{"compound": "SnGe11", "space_group": "Cm", "system": "Sb substituting for Sn, 1 in 4", "method": "r2SCAN meta-GGA", "substitutional energy [eV]": 0.63}
{"compound": "TiNi2Te3", "space_group": "P21/m, monoclinic", "system": "substitutional Hf impurity at the Ti site (Hf_{Ti}), site fraction 1/4", "method": "r2SCAN+rVV10", "substitutional energy [eV]": -0.15}
{"compound": "In4Ga3P7", "space_group": "R3m, rhombohedral", "system": "substitutional As impurity at the P site (As_{P}) (site 7 of 7), site fraction 1/21", "method": "r2SCAN meta-GGA", "substitutional energy [eV]": 0.11}
{"compound": "VRh3", "space_group": "Pm-3m", "system": "Ce substituting for V, 1 in 8", "method": "DFT (PBEsol)", "substitutional energy [eV]": -0.19}
{"compound": "NbSnS3Se", "space_group": "P3m1, trigonal", "system": "substitutional Pb impurity at the Sn site (Pb_{Sn}) (next to 6 S), site fraction 1/6", "method": "MACE-MPA-0 (machine-learned potential)", "remark": "doubtful: it includes the strain energy of another functional's geometry", "substitutional energy [eV]": 1.47}
{"compound": "KSn2I5", "space_group": "Fmmm, orthorhombic", "system": "substitutional Ag impurity at the Sn site (Ag_{Sn}), site fraction 1/8", "method": "HSE06 hybrid DFT", "substitutional energy [eV]": 1.53}
{"compound": "Sr2Pd3GaGe4", "space_group": "C222, orthorhombic", "system": "substitutional Ca impurity at the Sr site (Ca_{Sr}), site fraction 1/6", "method": "HSE06 hybrid DFT", "remark": "doubtful: it includes the strain energy of another functional's geometry", "substitutional energy [eV]": 0.11}
{"compound": "La4Au3Ag", "space_group": "Pm, monoclinic", "system": "substitutional Zn impurity at the Ag site (Zn_{Ag}), site fraction 1/4", "method": "vdW-DF-cx", "remark": "doubtful: it includes the strain energy of another functional's geometry", "substitutional energy [eV]": -0.05}
{"compound": "HfZr4TiN6", "space_group": "P4mm", "system": "Se substituting for N (site 6 of 6), 1 in 24", "method": "DFT-LDA", "remark": "doubtful: it includes the strain energy of another functional's geometry", "substitutional energy [eV]": 5.83}
{"compound": "K2FeC4O4", "space_group": "Fddd, orthorhombic", "system": "substitutional Re impurity at the Fe site (Re_{Fe}), site fraction 1/4", "method": "DFT (PBEsol)", "substitutional energy [eV]": 2.03}
{"compound": "Cd2SeTe", "space_group": "Cm, monoclinic", "system": "substitutional Zn impurity at the Cd site (Zn_{Cd}) (site 3 of 4), site fraction 1/16", "method": "PET-OMat-S (machine-learned potential)", "substitutional energy [eV]": 0.01}
{"compound": "La2PbI2", "space_group": "P-3m1, trigonal", "system": "substitutional Y impurity at the La site (Y_{La}), site fraction 1/14", "method": "MACE-MPA-0+D3(BJ) (machine-learned potential)", "substitutional energy [eV]": 0.28}
{"compound": "tetragonal zircon BiVO4", "space_group": "I41/amd", "system": "Re substituting for V, 1 in 6", "method": "HSE06 hybrid DFT", "remark": "doubtful: it includes the strain energy of another functional's geometry", "substitutional energy [eV]": 5.47}
{"compound": "rhenium triiodide", "space_group": "P21/m, monoclinic", "system": "substitutional Cl impurity at the I site (Cl_{I}) (site 3 of 6), site fraction 1/18", "method": "r2SCAN meta-GGA", "remark": "doubtful: it includes the strain energy of another functional's geometry", "substitutional energy [eV]": -0.82}
{"compound": "Ta2V3Mo", "space_group": "R-3m, rhombohedral", "system": "substitutional Nb impurity at the vanadium site (Nb_{V}), site fraction 1/12", "method": "rMS-RPBEl", "remark": "doubtful: it includes the strain energy of another functional's geometry", "substitutional energy [eV]": 0.61}
{"compound": "AgCuPS4", "space_group": "I-4, tetragonal", "system": "substitutional As impurity at the P site (As_{P}), site fraction 1/5", "method": "DFT-LDA", "remark": "doubtful: it includes the strain energy of another functional's geometry", "substitutional energy [eV]": 1.37}